DFT results

## Co$_2$CaSiSb (I4mm), (001) biaxial strain, ε = -1.2%
DFT-LDA results
N(E) within ~0.2 eV of E$_F$: 0.569 states/eV per atom

## Bi$_2$Na$_2$O$_2$SSe (P4mm)
DFT (PBEsol) results
average electronic part of the relative permittivity: 8.336
directionally averaged long-wavelength refractive index: 2.887
lowest zone-center optical phonon frequency (negative if imaginary): 11.09 1/cm

## Sc$_2$GeTe (P6$_3$/mmc), uniaxial [11$\bar{2}$0] strain of +3.6%
DFT-LDA results
theoretical band-gap energy: 0.00 eV

## InGa3Sb4 (R3m)
r2SCAN meta-GGA results
formation energy from the elements: -0.22 eV/atom

## La2Ga2AlAs5 (I-4m2)
DFT-LDA results
atomic volume: 27.8 Å^3/atom

## antiperovskite InLa$_3$O (Pm$\bar{3}$m), at 1.5 GPa
MS-PBEl results
atomic volume: 25.5 Å^3/atom

## AgAu2Al (Cm)
PET-OMAD-S (machine-learned potential) results
Voigt–Reuss–Hill shear modulus: 24.89 GPa
Young's modulus (Voigt–Reuss–Hill average): 70.21 GPa
VRH Poisson's ratio: 0.410
longitudinal sound velocity v$_l$ (polycrystalline): 3.484 km/s
v$_t$ (polycrystal): 1.358 km/s
Debye temperature Θ$_D$ from the average sound velocity: 180.9 K

## ZnIrBa$_2$N (P4/mmm), uniaxial [110] strain of -1%
r2SCAN meta-GGA results
N(E) within ~0.2 eV of E$_F$: 0.435 states/eV per atom
energy difference ΔE with respect to the unstrained lattice: 0.279 meV atom⁻¹
longitudinal stress in uniaxial tension (+) or compression (−): -0.358 GPa

## TiCd$_2$Se$_2$S$_2$ (Fmm2)
r2SCAN meta-GGA results
lowest zone-center optical phonon frequency (negative if imaginary): 42.95 1/cm
average electronic part of the relative permittivity: 6.214
directionally averaged long-wavelength refractive index: 2.493

## niobium tetrafluoride (NbF$_4$) (I4/mmm), uniaxial [100] strain of -2%
r2SCAN+rVV10 results
lowest zone-center optical phonon frequency (negative if imaginary): 78.73 1/cm

## Rb$_4$ClBr$_3$ (Pm$\bar{3}$m), uniaxial [110] strain of -2.4%
BEEF-vdW results
atomic volume: 42.7 Å^3/atom

## BaSr4Ca (P4/mmm)
HSEsol results
theoretical band-gap energy: 0.00 eV